Calculated properties

Formula, System, Method, Remark, Result
"hydroxylated (-111) surface of monoclinic ZrO2, with 4.5 bridging OH groups per nm²", "tricarbonyl(trimethylenemethane)ruthenium adsorbed on a full inhibitor layer of butanethiol (bound by BuSH + OH* → C4H9S* + H2O; 3.0 per nm²), in-plane cell area 1.33 nm²", transition-state theory on rev-vdW-DF2//r2SCAN+rVV10, not checked against measurements; with estimated vibrations, activation energy of non-dissociative desorption at 250 °C (Arrhenius) 0.52 eV; decadic logarithm of the molecular desorption rate constant in s⁻¹ at 150 °C 11.4; decadic logarithm of the molecular desorption rate constant in s⁻¹ at 250 °C 12.6
clean Ru(0001), "RuO4 adsorbed on a full inhibitor layer of isopropanol (bound by iPrOH → C3H7O* + ½ H2; 3.8 per nm²), in-plane cell area 1.57 nm²", transition-state theory on optB88-vdW//r2SCAN+rVV10, "not checked against measurements; the inhibitors move aside, over an unknown barrier; with estimated vibrations", activation energy of non-dissociative desorption at 250 °C (Arrhenius) 4.12 eV; decadic logarithm of the molecular desorption rate constant in s⁻¹ at 150 °C -31.9; decadic logarithm of the molecular desorption rate constant in s⁻¹ at 250 °C -22.5; decadic logarithm of the molecular desorption rate constant in s⁻¹ at 350 °C -16.1
amorphous Si3N4 with surface densities of 4.3 NH2 and 4.3 NH per nm², "tetrakis(dimethylamido)molybdenum adsorbed on a full inhibitor layer of acetylacetone (enol) (bound by Hacac + NH2* → C5H7O2* + NH3; 3.4 per nm²), less one molecule per cell,, in-plane cell area 1.16 nm²", transition-state theory on optB88-vdW//r2SCAN+rVV10, not checked against measurements; one patch of a glass that a learned potential made; the slab has a lower form; with estimated vibrations, activation energy of non-dissociative desorption at 250 °C (Arrhenius) 1.23 eV; decadic logarithm of the molecular desorption rate constant in s⁻¹ at 150 °C 5.1; decadic logarithm of the molecular desorption rate constant in s⁻¹ at 250 °C 7.9; decadic logarithm of the molecular desorption rate constant in s⁻¹ at 350 °C 9.8
amorphous Al2O3 with 7.2 OH/nm², "WOCl4 adsorbed, in-plane cell area 1.11 nm²", transition-state theory on optB88-vdW//r2SCAN+rVV10, not checked against measurements; includes a surface proton's move; one patch of a glass that a learned potential made; the slab has a lower form, activation energy of non-dissociative desorption at 250 °C (Arrhenius) 1.54 eV; decadic logarithm of the molecular desorption rate constant in s⁻¹ at 150 °C -0.3; decadic logarithm of the molecular desorption rate constant in s⁻¹ at 250 °C 3.2; decadic logarithm of the molecular desorption rate constant in s⁻¹ at 350 °C 5.6; decadic logarithm of the molecular desorption rate constant in s⁻¹ at 450 °C 7.3
amorphous SiO2 with 4.1 OH/nm², "bis(ethylcyclopentadienyl)ruthenium adsorbed on a full inhibitor layer of methanesulfonic acid (bound by MeSO3H + OH* → CH3SO3* + H2O; 3.4 per nm²), in-plane cell area 1.45 nm²", transition-state theory on optB88-vdW//r2SCAN+rVV10, not checked against measurements; one patch of a glass that a learned potential made; the slab has a lower form; with estimated vibrations, activation energy of non-dissociative desorption at 250 °C (Arrhenius) 0.88 eV; decadic logarithm of the molecular desorption rate constant in s⁻¹ at 150 °C 7.7; decadic logarithm of the molecular desorption rate constant in s⁻¹ at 250 °C 9.7; decadic logarithm of the molecular desorption rate constant in s⁻¹ at 350 °C 11.1
amorphous HfO2 with 6.7 OH/nm², "tetrakis(dimethylamido)hafnium adsorbed on a full inhibitor layer of chlorotrimethylsilane (bound by SiMe3Cl + H* → SiC3H9* + HCl; 2.5 per nm²), less one molecule per cell,, in-plane cell area 1.19 nm²", transition-state theory on ωB97M-V//r2SCAN+rVV10, not checked against measurements; one patch of a glass that a learned potential made; with estimated vibrations, activation energy of non-dissociative desorption at 250 °C (Arrhenius) 1.08 eV; decadic logarithm of the molecular desorption rate constant in s⁻¹ at 150 °C 6.2; decadic logarithm of the molecular desorption rate constant in s⁻¹ at 250 °C 8.7; decadic logarithm of the molecular desorption rate constant in s⁻¹ at 350 °C 10.3
bare C54-TiSi2(001), "tetraisopropoxohafnium adsorbed, 1.57 nm² cell", transition-state theory on optB88-vdW//r2SCAN+rVV10, not checked against measurements; includes a rearrangement of the surface; the slab has a lower form, activation energy of non-dissociative desorption at 250 °C (Arrhenius) 4.02 eV; decadic logarithm of the molecular desorption rate constant in s⁻¹ at 150 °C -24.7; decadic logarithm of the molecular desorption rate constant in s⁻¹ at 250 °C -15.5; decadic logarithm of the molecular desorption rate constant in s⁻¹ at 350 °C -9.3; decadic logarithm of the molecular desorption rate constant in s⁻¹ at 450 °C -4.9
AlN(0001) with θ(NH2) = 0.75 and θ(NH3) = 0.25 per top-layer Al atom, "dichlorobis(cyclopentadienyl)hafnium adsorbed, in-plane cell area 1.00 nm²", transition-state theory on optB88-vdW//r2SCAN+rVV10, not checked against measurements; the polar slab has an unscreened field, activation energy of non-dissociative desorption at 250 °C (Arrhenius) 0.76 eV; decadic logarithm of the molecular desorption rate constant in s⁻¹ at 150 °C 8.4; decadic logarithm of the molecular desorption rate constant in s⁻¹ at 250 °C 10.2; decadic logarithm of the molecular desorption rate constant in s⁻¹ at 350 °C 11.3; decadic logarithm of the molecular desorption rate constant in s⁻¹ at 450 °C 12.2
bare Cu(111), "bis(ethylcyclopentadienyl)ruthenium adsorbed on a full inhibitor layer of trichloro(propyl)silane (bound by Si(nPr)Cl3 → SiC3H7Cl2* + Cl*; 2.0 per nm²), less one molecule per cell,, 1.48 nm² cell", transition-state theory on r2SCAN+rVV10, not checked against measurements; with estimated vibrations, activation energy of non-dissociative desorption at 250 °C (Arrhenius) 1.17 eV; log10 of the pre-exponential factor for molecular desorption in s⁻¹ at 250 °C 18.2; decadic logarithm of the molecular desorption rate constant in s⁻¹ at 150 °C 4.3; decadic logarithm of the molecular desorption rate constant in s⁻¹ at 250 °C 7.0; decadic logarithm of the molecular desorption rate constant in s⁻¹ at 350 °C 8.8
clean W(110), "bis(tert-butylimido)bis(dimethylamido)molybdenum adsorbed on a full inhibitor layer of pyridine (bound by pyridine → C5H4N* + ½ H2; 4.7 per nm²), less one molecule per cell,, in-plane cell area 1.48 nm²", transition-state theory on optB88-vdW//r2SCAN+rVV10, not checked against measurements; with estimated vibrations, activation energy of non-dissociative desorption at 250 °C (Arrhenius) 1.13 eV; decadic logarithm of the molecular desorption rate constant in s⁻¹ at 150 °C 6.2; decadic logarithm of the molecular desorption rate constant in s⁻¹ at 250 °C 8.8; decadic logarithm of the molecular desorption rate constant in s⁻¹ at 350 °C 10.6
amorphous WO3 with 4.1 OH/nm² (model of the native oxide on W), "bis(2,4-dimethylpentadienyl)ruthenium adsorbed, in-plane cell area 1.46 nm²", transition-state theory on optB88-vdW//r2SCAN+rVV10, not checked against measurements; one patch of a glass that a learned potential made, activation energy of non-dissociative desorption at 250 °C (Arrhenius) 1.20 eV; decadic logarithm of the molecular desorption rate constant in s⁻¹ at 150 °C 3.5; decadic logarithm of the molecular desorption rate constant in s⁻¹ at 250 °C 6.3; decadic logarithm of the molecular desorption rate constant in s⁻¹ at 350 °C 8.1; decadic logarithm of the molecular desorption rate constant in s⁻¹ at 450 °C 9.5
"OH-covered Cu2O(100) (5.6 bridging OH per nm²), a model for native Cu oxide", "bis(2,4-dimethylpentadienyl)ruthenium adsorbed, in-plane cell area 1.43 nm²", transition-state theory on r2SCAN+rVV10, not checked against measurements, activation energy of non-dissociative desorption at 250 °C (Arrhenius) 0.91 eV; log10 of the pre-exponential factor for molecular desorption in s⁻¹ at 250 °C 17.8; decadic logarithm of the molecular desorption rate constant in s⁻¹ at 150 °C 7.0; decadic logarithm of the molecular desorption rate constant in s⁻¹ at 250 °C 9.1; decadic logarithm of the molecular desorption rate constant in s⁻¹ at 350 °C 10.5; decadic logarithm of the molecular desorption rate constant in s⁻¹ at 450 °C 11.5